Calculated properties

Q: What does HSE06 on r²SCAN geometries give for a Ga atom (bonded to 4 O; 3.02 Å from the defect) at an O vacancy with one H 2.2 Å away (charge -1; as H on metal; the missing O was bonded to 2 Ga and 1 Zn; the metals nearest to the vacant site are Ga at 1.4 Å, Ga at 1.6 Å, Zn at 2.4 Å, Ga at 2.7 Å and Zn at 3.1 Å) in amorphous Ga-Zn oxide (Ga:Zn = 5:1) (remark: such values missed their lab check; a learned potential made the glass; metals trap two of the electrons)?
A: The ⁷¹Ga quadrupole coupling constant (C_Q) is -6.7 MHz.

Q: What does r²SCAN with semicore states give for a Ga atom (bonded to 5 O at 1.89 to 1.99 Å) in amorphous In-Ga-Zn-O (In:Ga:Zn = 1:4:1) (quenched structure 3, no defects) (remark: such values missed their lab check; a learned potential made the glass)?
A: The ⁷¹Ga quadrupole coupling constant (C_Q) is 26.2 MHz.

Task: estimate the r²SCAN with semicore states result for a Ga atom (bonded to 4 O at 1.83 to 1.86 Å) (the 2nd highest in coupling of 3 such) in amorphous indium gallium oxide with an atomic In:Ga ratio of 1:5 (quenched structure 3, no defects) (remark: such values missed their lab check; a learned potential made the glass).
Answer: ⁷¹Ga quadrupole coupling constant (C_Q) 14.6 MHz

Q: What does r2SCAN give for a Ga atom (bonded to 5 O; 3.70 Å from the defect) at an O vacancy holding two H (charge +2; as one H on metal and a hydroxyl; the missing O was bonded to 1 In and 2 Ga; nearest metals Ga at 1.9 Å, In at 2.2 Å, Ga at 2.5 Å, Ga at 2.8 Å and Ga at 3.6 Å) in amorphous indium gallium oxide with an atomic In:Ga ratio of 1:2 (remark: such values missed their lab check; a learned potential made the glass)?
A: The ⁷¹Ga quadrupole coupling constant (C_Q) is -25.5 MHz and the η (EFG) is 0.59.

Q: What does LAK on r²SCAN geometries give for a Ga atom (bonded to 5 O at 1.81 to 2.07 Å) in amorphous gallium zinc oxide with an atomic Ga:Zn ratio of 1:1 (quenched structure 4, no defects) (remark: such values missed their lab check; a learned potential made the glass)?
A: The ⁷¹Ga quadrupole coupling constant (C_Q) is -17.4 MHz.

Q: What does r2SCAN give for a Ga atom (bonded to 4 O; 3.36 Å from the defect) at interstitial H (charge -1; as a hydroxyl; nearest metals Ga at 2.5 Å, Ga at 2.5 Å, Ga at 2.7 Å, Ga at 2.9 Å and Ga at 3.1 Å) in amorphous Ga2O3 (remark: such values missed their lab check; a learned potential made the glass; metals trap two of the electrons)?
A: The ⁷¹Ga quadrupole coupling constant (C_Q) is 18.5 MHz and the η (EFG) is 0.38.

Task: estimate the r2SCAN result for a Ga atom (bonded to 4 O; 3.77 Å from the defect) at an O vacancy holding two H (charge +2; as one H on metal and a hydroxyl; the missing O was bonded to 2 In and 1 Ga; nearest metals Ga at 1.8 Å, In at 2.3 Å, In at 2.9 Å, In at 3.7 Å and Ga at 3.7 Å) in amorphous indium gallium oxide with an atomic In:Ga ratio of 1:1 (remark: such values missed their lab check; a learned potential made the glass).
Answer: ⁷¹Ga quadrupole coupling constant (C_Q) -20.9 MHz and η (EFG) 0.84

Task: estimate the LAK on r²SCAN geometries result for a Ga atom (bonded to 5 O; 2.39 Å from the defect) at interstitial H (charge -1; as a hydroxyl; nearest metals Ga at 2.4 Å, Ga at 2.4 Å, Ga at 2.7 Å, Zn at 2.8 Å and Ga at 3.1 Å) in amorphous gallium zinc oxide with an atomic Ga:Zn ratio of 2:1 (remark: such values missed their lab check; a learned potential made the glass; metals trap two of the electrons; includes a lasting rearrangement of the glass).
Answer: ⁷¹Ga quadrupole coupling constant (C_Q) -20.1 MHz